First-principles data

hydrogen-passivated silicon (110) surface outside the reaction site, reaction GeH3* + H* → GeH2* + H2(g) (elimination from an adsorbed fragment; the group's H leaves with the other site's H) at two bonded surface atoms (Ge-GeH3 and Ge-H), in-plane supercell area 1.25 nm² by HSE06-D3(BJ)//r2SCAN+rVV10 (remark: not checked against measurements; may be too high, as the path was followed without spin; the path's product lies well above the lowest) => reverse barrier (from the adsorbed products) 0.20 eV
atomic F adsorbed on Si-terminated hexagonal MoSi2(10-11) by optB88-vdW//rev-vdW-DF2 (remark: the same calculation in rev-vdW-DF2 missed its lab check on binding energies) => harmonic free energy of adsorption at 10 Pa (200 °C) -4.09 eV, harmonic free energy of adsorption at 10 Pa (300 °C) -3.89 eV, harmonic free energy of adsorption at 10 Pa (400 °C) -3.68 eV
amorphous ternary oxide containing indium and gallium in a mole ratio of 1 to 1, Ga atom (bonded to 4 O; 3.84 Å from the defect) at interstitial H (charge -1; as H on metal; nearest metals In at 1.9 Å, In at 2.3 Å, In at 2.7 Å, In at 3.2 Å and Ga at 3.4 Å) by r2SCAN (remark: such values missed their lab check; a learned potential made the glass; usually not the lowest form at this charge) => quadrupole coupling C_Q of ⁷¹Ga 15.6 MHz, field-gradient asymmetry η 0.07
amorphous ternary oxide containing indium and zinc in a mole ratio of 5 to 1, O atom (bonded to 4 In at 2.13 to 2.33 Å), pristine structure from quench run 1 by r2SCAN (remark: such values missed their lab check; a learned potential made the glass) => quadrupole coupling C_Q of ¹⁷O 2.95 MHz, field-gradient asymmetry η 0.56
amorphous SiO2 film surface with an areal OH density of 4.1/nm², reaction O-H* + Hf(NMe2)4 → O-Hf(NMe2)3* + HNMe2 (Hf(NMe2)4 = tetrakis(dimethylamido)hafnium) at a full inhibitor layer of tris(dimethylamino)(methyl)silane (bound by SiMe(NMe2)3 + H* → SiC5H15N2* + C2H7N; 1.4 per nm²), less one molecule per cell,, at a gas pressure of 10 Pa, in a 1.45 nm² simulation cell by transition-state theory on HSE06-D3(BJ)//r2SCAN+rVV10 (remark: not checked against measurements; an upper limit; one patch of a glass that a learned potential made; other bonds change too; the slab has a lower form; with estimated vibrations) => log10 of the net rate per site in s⁻¹, ignoring competing reactions (150 °C) 4.1, log10 of the net rate per site in s⁻¹, ignoring competing reactions (250 °C) 4.1, log10 of the net rate per site in s⁻¹, ignoring competing reactions (350 °C) 4.0
restructured amorphous InGaZnO4 bearing OH groups, of which 5.2 per nm² have been replaced with fluorine, 1.16 nm² slab cell by rev-vdW-DF2//r2SCAN+rVV10 (remark: one patch of a glass that a learned potential made) => shift of the vacuum level from the unmodified surface (against the potential deep in the slab) 1.39 eV
4-atom iridium nucleus on the clean RuO2(110) surface, most stable configuration found, no reaction with the surface by RPBE (remark: the same calculation in r2SCAN+rVV10 missed its lab check; the slab's magnetism may be an artefact) => energy per atom relative to the bulk metal 1.81 eV, binding energy per atom against free atoms (positive if bound) 4.72 eV
bare W(110), reaction [C4H7O]* + Hf(NEtMe)4 → NEtMe* + [C4H7O]Hf(NEtMe)3* (Hf(NEtMe)4 = tetrakis(ethylmethylamido)hafnium) at a full inhibitor layer of butanal (bound by butanal → C4H7O* + ½ H2; 4.0 per nm²), less one molecule per cell,, 1.48 nm² cell by optB88-vdW//r2SCAN+rVV10 (remark: not checked against measurements) => reaction energy (from the separated reactants to the adsorbed products) -0.19 eV
gas-phase reaction SnCl3(NMe2) → SnCl3 + NMe2 by ωB97M(2)//PBE0-D3(BJ) (remark: not checked against measurements) => bond dissociation enthalpy at 298 K 256.8 kJ/mol
CH2CHOH* dissociation to CH2COH* + H* at the (111) surface of nickel by r2SCAN+rVV10//rev-vdW-DF2 (remark: the same calculation in rev-vdW-DF2 missed its lab check) => activation barrier from the adsorbed reactant 0.47 eV, energy of the transition state relative to the gas-phase reactant -0.77 eV
gaseous MoCpBr2⁺, triplet, cation of: dibromo(cyclopentadienyl)molybdenum by r2SCAN-D4//ωB97X-D3(BJ) (remark: the singlet is spin-contaminated, so the true gap is probably about twice this) => electronic energy of the singlet relative to the triplet 0.25 eV
bare TiN(100), reaction Ru(EtCp)(dmpd) → Ru(EtCp)* + dmpd* (Ru(EtCp)(dmpd) = (2,4-dimethylpentadienyl)(ethylcyclopentadienyl)ruthenium) at a full inhibitor layer of ethanol (bound by EtOH → C2H5O* + ½ H2; 6.7 per nm²), less one molecule per cell,, 1.78 nm² cell, gas at 10 Pa by transition-state theory on optB88-vdW//r2SCAN+rVV10 (remark: not checked against measurements; from a constrained structure, not a true saddle; with estimated vibrations) => log10 of the rate constant of the reaction from the adsorbed state in s⁻¹ (250 °C) -49.0
Al(SiH3)Cl⁺ formation from gaseous Al(SiH3)Cl2⁺ by neutral loss of Cl by ωB97M-V//ωB97X-D3(BJ) (remark: not checked against measurements) => dissociation energy at 0 K 2.18 eV
amorphous ternary oxide containing indium and zinc in a mole ratio of 1 to 5, O atom (bonded to 1 In and 3 Zn; 2.91 Å from the defect) at interstitial H (charge -1; as H on metal; nearest metals Zn at 1.6 Å, Zn at 1.7 Å, Zn at 2.4 Å, Zn at 2.6 Å and Zn at 3.1 Å) by HSE06 on r2SCAN geometries (remark: such values missed their lab check; a learned potential made the glass; usually not the lowest form at this charge) => quadrupole coupling C_Q of ¹⁷O -2.83 MHz
F-terminated rutile GeO2(110) (terminal F: 5.6 nm⁻², bridging F: 5.6 nm⁻²), surface Ge atom (bonded to F and 5 O; 1.7 Å below the surface's top heavy atom; one of 6 alike) by r2SCAN ΔSCF on r2SCAN+rVV10 geometries (remark: its lab check passed, but had no case like this; a 3p hole stands in for the 3d one) => core-level Ge 3d5/2 binding energy (from the vacuum level, calibrated to one measured line) 39.65 eV, core-level Ge 3d5/2 binding-energy shift (relative to the substrate's own line) -0.12 eV, initial-state part of the Ge 3d5/2 shift (relative to the substrate's own line) -0.46 eV, final-state (screening) part of the Ge 3d5/2 shift (relative to the substrate's own line) 0.34 eV
the reaction CO* → C* + O* on Rh(111) precovered with 4.0 CHC per nm², 1.01 nm² cell by optB88-vdW//rev-vdW-DF2 (remark: not checked against measurements; the surface itself rearranges; the layer rearranges into a lower form than its reference) => reaction energy (each species adsorbed separately) 1.73 eV